Computed values

Crystal & Functional & G0W0 hole density-of-states effective mass [m_0] \\
\hline
wurtzite carborundum & G₀W₀@r²SCAN, with spin-orbit coupling where it matters, at 300 K & 1.69 \\